DFT results

With rSCAN, we obtain for TaW6Nb [P4/mmm] a density of states within about 0.2 eV of the Fermi energy of 0.366 states/eV per atom.